First-principles data

At the r2SCAN meta-GGA level, a Zn atom (bonded to 4 O; to 5 O without the defect; 3.53 Å from the defect) at interstitial H (charge -1; as a hydroxyl; nearest metals Ga at 2.5 Å, In at 2.6 Å, In at 2.7 Å, Ga at 2.8 Å and In at 3.1 Å) in amorphous In-Ga-Zn-O (In:Ga:Zn = 4:1:1) (remark: not checked against measurements; a learned potential made the glass; metals trap two of the electrons, and in HSE06 such forms are almost never as stable as charge +1; includes a lasting rearrangement of the glass; without the cell's charged background, about 0.2 eV higher per unit of positive charge; with the core hole its sign may differ) shows an initial-state Zn 1s binding-energy shift (relative to its element's mean in the defect-free film) of -0.21 eV and an initial-state Zn 1s binding-energy shift (relative to the same atom without the defect) of -0.28 eV. According to detailed balance with unit sticking on r²SCAN+rVV10//rev-vdW-DF2, SiH3Cl(ads) on Mo3Si(110) with Si termination (remark: the same calculation in rev-vdW-DF2 missed its lab check on binding energies) has a log10 of the desorption rate constant in s⁻¹ (200 °C) of -0.7, a log10 of the desorption rate constant in s⁻¹ (300 °C) of 2.4 and a log10 of the desorption rate constant in s⁻¹ (400 °C) of 4.5. At the LAK with a full core hole on r²SCAN geometries level, an O atom (neighbours Ga at 1.84 Å (which has 4 O), Ga at 1.93 Å (5 O), In at 2.10 Å (5 O), Zn at 2.30 Å (5 O)) in amorphous In-Ga-Zn-O (In:Ga:Zn = 1:2:1) (defect-free, quenched sample 1, 1 eV broadening, energy scale calibrated to ZnO's measured peak) (remark: not checked against measurements; a learned potential made the glass) shows a peak cross-section of the O K-edge absorption (1st of 2 peaks) of 1.25 Mb and a peak cross-section of the O K-edge absorption (2nd of 2 peaks) of 1.07 Mb. At the ωB97M(2)//PBE0-D3(BJ) level, the gas-phase reaction Sn(OSiMe3)4 → Sn(OSiMe3)3 + OSiMe3 (remark: not checked against measurements) shows a bond dissociation enthalpy at 298 K of 407.5 kJ/mol. At the HISS level, a vacancy on the Si sublattice complexed with Ga at the Si position in zincblende Si0.5Ge0.5 (F-43m, cubic) (an ordered alloy, net spin 1 μB at charge -2 and 0 μB at charge -3) (remark: the same atoms are lower as another defect; the pair isn't bound at some charges; such values missed their lab check) shows a relaxation energy (charge -2, from the geometry of charge -3) of 0.16 eV, a Huang Rhys factor (charge -2, from the geometry of charge -3) of 10, an effective phonon energy (charge -2, along the -2/-3 configuration coordinate) of 15 meV, a relaxation energy (charge -3, from the geometry of charge -2) of 0.16 eV, a Huang Rhys factor (charge -3, from the geometry of charge -2) of 10 and an effective phonon energy (charge -3, along the -2/-3 configuration coordinate) of 15 meV. At the r²SCAN on HSE06 geometries level, Mn at the Si position in 4H-carborundum (4H polytype, charge -2, spin 5/2, on the hexagonal site of Si, about C3v symmetry, nucleus: Si with 4 C at 1.82 to 1.90 Å, 3.08 Å from the atom with the most spin, mean of 3 alike) shows a net spin on the atom (in its Voronoi cell) of 0.021 electrons. At the r²SCAN+rVV10 level, the reaction Mo(NtBu)2(NMe2)2 → C12H29MoN4* + H* (by C-H scission; Mo(NtBu)2(NMe2)2 = bis(tert-butylimido)bis(dimethylamido)molybdenum) on clean W(110) surface (1.48 nm² cell) (remark: this method missed its lab check on barriers) shows an activation barrier (from the adsorbed state) of 0.40 eV and a transition-state energy (relative to the separated reactants) of -5.17 eV. According to transition-state theory on HSE06-D3(BJ)//r²SCAN+rVV10, the reaction O-H* + HfCl4 → O-HfCl3* + HCl at a full inhibitor layer of 1,2,4-triazole (bound by triazole + OH* → C2H2N3* + H2O; 3.4 per nm²) on amorphous SiO2 with 4.1 OH per nm² (1.45 nm² cell, gas at 10 Pa) (remark: not checked against measurements; one patch of a glass that a learned potential made; the slab has a lower form; with estimated vibrations) has a log10 of the net rate per site in s⁻¹, ignoring competing reactions (150 °C) of -17.2, a log10 of the net rate per site in s⁻¹, ignoring competing reactions (250 °C) of -11.4 and a log10 of the net rate per site in s⁻¹, ignoring competing reactions (350 °C) of -8.8. At the LAK on r²SCAN geometries level, a Zn atom (bonded to 4 O; 3.53 Å from the defect) at an O vacancy (charge 0; the missing O was bonded to 1 In and 3 Ga; nearest metals In at 1.8 Å, Ga at 2.0 Å, Ga at 2.3 Å, Ga at 2.3 Å and Zn at 3.5 Å) in amorphous In-Ga-Zn-O (In:Ga:Zn = 2:3:1) (remark: such values missed their lab check; a learned potential made the glass) shows a quadrupole coupling C_Q of ⁶⁷Zn of 23.9 MHz. According to r²SCAN + a Boltzmann size-effect model, LuOs2Si2 (I4/mmm) ((001) top surface, current along [100], single crystal with fully diffuse surfaces) (remark: not checked against measurements; its bulk resistivity comes from a calculation that missed its lab check) has a thin-film resistivity at 295 K (5 nm thick) of 30.5 μΩ cm, a thin-film resistivity at 295 K (10 nm thick) of 26.1 μΩ cm and a thin-film resistivity at 295 K (20 nm thick) of 23.7 μΩ cm. At the ωB97M-V/SMD//B3LYP-D4 level, the Ge(GeH3)(OH)2–H + HF reaction in water (Ge–H cleavage, germanium cluster model) (3 further explicit waters, etchant at 1 mol/L, associative path) (remark: this method missed its lab check; ωB97M-V's barriers for Ge and SiGe are far above those from measured etch rates) shows a gas-phase electronic part of the Gibbs energy barrier at 25 °C of 28.5 kJ/mol, a continuum solvation part of the Gibbs energy barrier at 25 °C of 38.1 kJ/mol, a zero-point part of the Gibbs energy barrier at 25 °C of 0.5 kJ/mol, a thermal enthalpy part of the Gibbs energy barrier at 25 °C of -1.0 kJ/mol and an entropic (-TΔS) part of the Gibbs energy barrier at 25 °C of 53.3 kJ/mol. According to HSE06 hybrid DFT, an interstitial H atom complexed with an interstitial H atom in α-aluminum(III) oxide (charge -1, spin 1/2, about C1 symmetry, nucleus: O with 4 Al at 1.86 to 1.98 Å and 1 H at 2.04 Å, 2.04 Å from the atom with the most spin) (remark: this charge is never the stable one) has an isotropic ¹⁷O hyperfine coupling a of -38.1 MHz, an axial ¹⁷O hyperfine coupling b (A∥ = a + 2b) of -9.15 MHz, a quadrupole coupling eQVzz/h of ¹⁷O of 2.25 MHz, a field-gradient asymmetry η of 0.47, a net spin on the atom (in its Voronoi cell) of 0.050 electrons and a net s spin on the atom (in its PAW sphere) of 0.004 electrons. At the HSE06 (partly with r²SCAN force constants) + T-matrix and Boltzmann transport level, P on Ga's site in β-Ga2O3 (C2/m) (tetrahedral Ga site, charge +2, no free-carrier scattering, 1e20 defects/cm³, 300 K, relaxation-time approximation) (remark: the same calculation in r2SCAN missed its lab check on dopants that give free carriers; the defect's scattering is probably a little low) shows a phonon frequency (below which 50% of the heat is carried) of 2.1 THz and a phonon mean free path (below which 50% of the heat is carried) of 80 nm. According to rev-vdW-DF2, a single Pd_Si defect 0.6 Å beneath the Si-terminated (111) surface of C54-TiSi2 (axes a < b < c) (remark: the clean surface is partly reconstructed; metastable, as a structure with a displaced host atom lies lower) has a height of Pd above the clean surface's top atoms of 0.10 Å, a displacement of Pd from the lattice site of 0.78 Å, a distance from Pd to the nearest Si of 2.41 Å, a distance from Pd to the nearest Ti of 2.56 Å, a Bader charge of Pd of -0.72 e and a largest displacement of a host atom of 0.32 Å. At the transition-state theory on optB88-vdW//r²SCAN+rVV10 level, the reaction RuO4 → RuO3* + O* (with further changes of bonds, opening one of the surface's Si-N bonds) on Si3N4 (amorphous, 4.3 F and 4.3 NH per nm² of surface) (1.16 nm² cell, gas at 10 Pa) (remark: r2SCAN+rVV10 missed its lab check on sticking probabilities; a higher saddle may lie on the way; an unconfirmed saddle; an upper limit; its edge-sharing tetrahedra may be unusually reactive; one patch of a glass that a learned potential made; other bonds change too; the slab has a lower form; with estimated vibrations) shows a log10 of the net rate per site in s⁻¹, ignoring competing reactions (150 °C) of -6.1, a log10 of the net rate per site in s⁻¹, ignoring competing reactions (250 °C) of -5.0, a log10 of the net rate per site in s⁻¹, ignoring competing reactions (350 °C) of -4.8 and a log10 of the net rate per site in s⁻¹, ignoring competing reactions (450 °C) of -5.8. According to PBE0-D3(BJ), gaseous GeMe3(NH2) has a shortest Ge-C distance (centre to ligand) of 1.944 Å, a longest Ge-C distance (centre to ligand) of 1.955 Å, a Ge-N distance (centre to ligand) of 1.850 Å, an intrinsic atomic orbital charge on the central Ge of 1.14 e and a Bader charge on the central Ge of 1.76 e.